First-principles data

IrGe4 in P3_121 (uniaxial [11-20] strain of +2%) was studied in optB86b-vdW, where its density of states within about 0.4 eV of the Fermi energy equals 0.239 states/eV per atom.

Within DFT-HSE06, Ta12RhAuSb2 in Pmm2 (-0.8% biaxial strain in the (001) plane) is found to have a density of states within about 0.4 eV of the Fermi energy of 0.574 states/eV per atom, an E_strained − E_unstrained of 3.360 meV per atom and a mean biaxial stress (tension positive) of -3.890 GPa.

Within DFT-HSE06, Nb10Pb7 in P-31m is found to have a density of states within about 0.4 eV of the Fermi energy of 0.478 states/eV per atom, a Voigt–Reuss–Hill shear modulus of 49.67 GPa, an E_VRH of 130.7 GPa, a C11 of 193.8 GPa, a C12 of 108.2 GPa and a C13 of 79.58 GPa.

Ta2Nb2Cr6CoNi in P2/m was studied in HSEsol, where its density of states within about 0.4 eV of the Fermi energy equals 0.808 states/eV per atom.

Sc6ZnAl5 in Cmmm was studied in BEEF-vdW, where its density of states within about 0.4 eV of the Fermi energy equals 0.526 states/eV per atom.

Within OFR2, Fe11Si in Cmmm (spin-restricted) is found to have a density of states within about 0.4 eV of the Fermi energy of 1.569 states/eV per atom and an energy relative to the ferromagnetically initialized state of 271.9 meV per Fe atom.

Au4S3 in I4_1/amd (keeping the Cu4S3 lattice) was studied in DFT (LDA), where its density of states within about 0.4 eV of the Fermi energy equals 0.396 states/eV per atom.

Within PBEsol+D3(BJ), As (arsenic) in Imma is found to have a density of states within about 0.4 eV of the Fermi energy of 0.129 states/eV per atom.

CeY3Rh4P4 in C2 (+1% biaxial strain in the (001) plane) was studied in DFT-PBEsol (remark: doubtful: the average over energy may be far from the value at the Fermi level itself, and can even change the other way), where its density of states within about 0.4 eV of the Fermi energy equals 0.939 states/eV per atom.

Within DFT-PBEsol, Sc2HfZr2Co2 in P1 (uniaxial [100] strain of +1%) (remark: doubtful: the average over energy may be far from the value at the Fermi level itself, and can even change the other way) is found to have a density of states within about 0.4 eV of the Fermi energy of 1.131 states/eV per atom.

CoCu15 in P-6m2 was studied in DFT-PBEsol, where its density of states within about 0.4 eV of the Fermi energy equals 0.552 states/eV per atom, its spin polarization near the Fermi level equals -27.85 % and its maximum spin magnetic moment on a single atom equals 0.905 Bohr magnetons.

Within BEEF-vdW, Pt6FeIr in P-3m1 (on the lattice of Rh6FeIr) is found to have a density of states within about 0.4 eV of the Fermi energy of 1.236 states/eV per atom, a spin polarization near the Fermi level of -12.47 % and a maximum spin magnetic moment on a single atom of 3.119 Bohr magnetons.

Zr2VAl3 in R-3m (opposite spins on successive (0001) layers) was studied in DFT-HSE06, where its density of states within about 0.4 eV of the Fermi energy equals 0.334 states/eV per atom and its maximum spin magnetic moment on a single atom equals 2.431 Bohr magnetons.

Within DFT-HSE06, Sc3Ni2Cu in P-3m1 ((0001) biaxial strain, ε_∥ = -2.4%, ε_⊥ = 0) is found to have a density of states within about 0.4 eV of the Fermi energy of 0.514 states/eV per atom, an E_strained − E_unstrained of 15.19 meV per atom and a mean biaxial stress (tension positive) of -6.560 GPa.

Within DFT-PBEsol, VCrPt14 in Imm2 is found to have a density of states within about 0.4 eV of the Fermi energy of 1.346 states/eV per atom, a spin polarization near the Fermi level of 15.61 % and a maximum spin magnetic moment on a single atom of 2.886 Bohr magnetons.

LiScPdGe in P-43m (-1% biaxial strain in the (111) plane) was studied in DFT-r2SCAN (remark: doubtful: the cells may differ in a second way, such as a distortion that only some of them made, so their differences needn't come from the stated change), where its density of states within about 0.4 eV of the Fermi energy equals 0.439 states/eV per atom.

Within DFT-r2SCAN, Hf2RuAl3 in P6_3/mmc (uniaxial [11-20] strain of +3.6%) is found to have a density of states within about 0.4 eV of the Fermi energy of 0.687 states/eV per atom, an E_strained − E_unstrained of 13.21 meV per atom and a uniaxial normal stress (compression negative) of 7.028 GPa.

Within DFT-PBEsol, AuAgSn4 in P4/mmm is found to have a density of states within about 0.4 eV of the Fermi energy of 0.468 states/eV per atom.

Within DFT-r2SCAN, Zr3Ge4 in Cmcm (-1% (100) biaxial strain) is found to have a density of states within about 0.4 eV of the Fermi energy of 0.393 states/eV per atom, an E_strained − E_unstrained of 2.640 meV per atom and a mean biaxial stress (tension positive) of -2.176 GPa.

Ta2IrAl3 in P6_3/mmc (at 4 gigapascals) was studied in DFT-HSE06, where its density of states within about 0.4 eV of the Fermi energy equals 0.384 states/eV per atom.

SrLaCu2In12 in I4/mmm was studied in DFT-r2SCAN, where its density of states within about 0.4 eV of the Fermi energy equals 0.312 states/eV per atom.

Within DFT-r2SCAN, cubic FeZrF6 is found to have a density of states within about 0.4 eV of the Fermi energy of 0.504 states/eV per atom, a spin polarization near the Fermi level of -100 % and a maximum spin magnetic moment on a single atom of 3.774 Bohr magnetons.

Zr2TiV6Mn3 in Immm (uniaxial [001] strain of +1%, laterally clamped) was studied in DFT-PBEsol, where its density of states within about 0.4 eV of the Fermi energy equals 1.077 states/eV per atom, its E_strained − E_unstrained equals 1.394 meV per atom and its uniaxial normal stress (compression negative) equals 3.000 GPa.

copper(II) aluminate spinel (at 9 gigapascals) was studied in DFT-r2SCAN, where its density of states within about 0.4 eV of the Fermi energy equals 0.416 states/eV per atom, its spin polarization near the Fermi level equals -96.54 % and its maximum spin magnetic moment on a single atom equals 0.672 Bohr magnetons.